According to MACE-MPA-0 (machine-learned potential), Va_Si⁰ in willemite-II silicon nitride (28-atom cell, N-rich) has an E_form of 8.46 eV.